Calculated properties

According to r2SCAN meta-GGA, Cu substituting for Ni (site 2 of 2) in TiCoNi6 (space group P4/mmm) (1 in 24) has a substitution energy of 0.31 eV.

According to DFT (PBEsol), Na replacing Li (Na(Li)) in HgLiCsTe2 (space group I-4m2) (1/5 substitution) has a substitution energy of 0.33 eV.

At the SevenNet-l3i5 (machine-learned potential) level, As replacing Sn (As(Sn)) in tetragonal rutile tin dioxide (1/8 substitution) shows a substitution energy of 2.47 eV.

According to DFT (PBEsol), Pb substituting for Sn in Cd2SnSiAs4 (space group I-4) (1 in 4) has a substitution energy of 0.66 eV.

According to PET-OMAD-S (machine-learned potential), Al replacing Si (Al(Si)) in AgSr2GeSi2 (space group Fmmm) (1/8 substitution) has a substitution energy of 0.43 eV.

According to r2SCAN meta-GGA, Mn replacing Al (Mn(Al)) in AlPd2 (space group Pnma) (1/8 substitution) (remark: doubtful: it includes the strain energy of another functional's geometry) has a substitution energy of 1.33 eV.

According to DFT (PBEsol), Si replacing Ge (Si(Ge)) (site 1 of 2) in La8Ge5Sn (space group I-4) (1/10 substitution) has a substitution energy of 0.42 eV.

At the r²SCAN+rVV10 level, Ta replacing Y (Ta(Y)) in A-type yttrium oxide (1/18 substitution) shows a substitution energy of 5.60 eV.

At the MS-PBEl level, Ta substituting for Zr in Zr2Fe2In (space group P4/mbm) (1 in 12) (remark: doubtful: it includes the strain energy of another functional's geometry) shows a substitution energy of 0.81 eV.

According to r²SCAN+rVV10, Si substituting for N (site 3 of 7) in Y3Sc4N7 (space group Imm2) (1 in 14) has a substitution energy of 6.24 eV.

At the mBEEF level, Ca replacing Cu (Ca(Cu)) in copper metasilicate (space group Pmma) (1/8 substitution) (remark: not the ground state; doubtful: it includes the strain energy of another functional's geometry) shows a substitution energy of -4.80 eV.

According to DFT (PBEsol), Ir replacing Cu (Ir(Cu)) in SnCu3 (space group P6_3/mmc) (1/18 substitution) (remark: doubtful) has a substitution energy of 0.10 eV.

At the r²SCAN+rVV10 level, Fe replacing Pd (Fe(Pd)) in In3Pd2 (space group P-3m1) (1/12 substitution) shows a substitution energy of 1.93 eV.

At the SevenNet-l3i5 (machine-learned potential) level, Au replacing Zn (Au(Zn)) in ZnAg3Y4 (space group P4/mmm) (1/4 substitution) shows a substitution energy of -1.04 eV.

According to HSE06 hybrid DFT, Pb replacing Sn (Pb(Sn)) in SnIr2La5 (space group Fmmm) (1/4 substitution) has a substitution energy of 0.25 eV.

According to DFT (PBEsol), Sb replacing Bi (Sb(Bi)) in BiCuPd6 (space group P4/mmm) (1/4 substitution) has a substitution energy of -0.64 eV.